Simulation summary

At the TASK on r²SCAN geometries level, titanium-doped silicon (Fd-3m) with a substitutional dopant concentration of 7.7×10²⁰ cm⁻³ (1.56 at.%) (periodically repeated neutral dopants, lattice constants fixed at the undoped r2SCAN values, no SOC) (remark: not checked against measurements) shows a mean E − E_VBM of the Ti d level in the CB of 1.65 eV, a minimum energy E_min of the Ti d-derived band in the CB (vs. VBM) of 1.01 eV, an upper edge of the Ti d level in the conduction band relative to the VBM of 2.40 eV, an electron occupancy of the resonant Ti d level in the CB of 0.0 % and a Ti site-projected character of the CB-resonant Ti d state of 53 %.